DFT results

compound, case, theory, remark, result
gaseous AsH(OSiMe3), name: hydrido(trimethylsiloxo)arsenic, ωB97M-V//ωB97X-D3(BJ), not checked against measurements, adiabatic EA 1.15 eV
gaseous Nb(O)Me, name: methyloxoniobium, B2GP-PLYP-D3(BJ)//ωB97X-D3(BJ), not checked against measurements; a ground state's spin is unsure, adiabatic EA 0.89 eV; vertical detachment energy of the anion 1.02 eV
gaseous BMe(NMe2), name: (dimethylamido)(methyl)boron, ωB97M-V//ωB97X-D3(BJ), not checked against measurements; more diffuse functions might bind the anion more; the ion is at best metastable, adiabatic EA -0.07 eV; vertical detachment energy of the anion 0.14 eV
gaseous GeMe2(SiCl3), name: dimethyl(trichlorosilyl)germanium, ωB97M-V//ωB97X-D3(BJ), not checked against measurements, adiabatic EA 2.42 eV
gaseous SeH(tBu), name: (tert-butyl)hydridoselenium, PBE0-D3(BJ)//ωB97X-D3(BJ), not checked against measurements; the ion is at best metastable, "electron affinity (adiabatic, anion in loosely held pieces) -0.07 eV; vertical electron detachment energy of the weakly bound anionic fragment complex 2.18 eV"
gaseous Mg(iPr), name: isopropylmagnesium, ωB97M-V//ωB97X-D3(BJ), not checked against measurements, adiabatic EA 0.90 eV
gaseous AsH2(OEt), name: ethoxyarsine, CCSD(T)//ωB97X-D3(BJ), not checked against measurements; the ion is at best metastable, adiabatic EA -0.39 eV; vertical detachment energy of the anion 0.72 eV
gaseous SiMe2(tBu), name: (tert-butyl)dimethylsilicon, PBE0-D3(BJ)//ωB97X-D3(BJ), this method's mean absolute error is over its lab check's limit, adiabatic EA 0.84 eV
gaseous MnS, name: manganese monosulfide, r²SCAN-D4//ωB97X-D3(BJ), not checked against measurements; a ground state's spin is unsure, adiabatic EA 1.71 eV; vertical detachment energy of the anion 1.83 eV
gaseous Si(NHtBu), name: (tert-butylamido)silicon, B2GP-PLYP-D3(BJ)//ωB97X-D3(BJ), not checked against measurements; a ground state's spin is unsure; the ion is at best metastable, adiabatic EA 0.00 eV; vertical detachment energy of the anion 0.23 eV
gaseous CH3CH2CO2, -, ωB97M-V//ωB97X-D3(BJ), not checked against measurements, adiabatic EA 3.27 eV
gaseous Mn(NH2), name: amidomanganese, ωB97M-V//ωB97X-D3(BJ), not checked against measurements; a ground state's spin is unsure, adiabatic EA 1.00 eV
gaseous SiCl(PH3), name: chloro(phosphine)silicon, ωB97M-V//ωB97X-D3(BJ), not checked against measurements; a ground state's spin is unsure, adiabatic EA 0.83 eV
gaseous GaMe2(CH2tBu), name: dimethyl(neopentyl)gallium, B2GP-PLYP-D3(BJ)//ωB97X-D3(BJ), not checked against measurements; the ion is at best metastable, adiabatic EA -0.10 eV; vertical detachment energy of the anion 0.73 eV
gaseous Bi(vinyl)3, name: trivinylbismuth, r²SCAN-D4//ωB97X-D3(BJ), not checked against measurements; the ion is at best metastable, adiabatic EA -0.02 eV; vertical detachment energy of the anion 0.74 eV
gaseous Ru(OMe)3, name: trimethoxoruthenium, ωB97M-V//ωB97X-D3(BJ), not checked against measurements; a ground state's spin is unsure, adiabatic EA 1.36 eV; vertical detachment energy of the anion 1.94 eV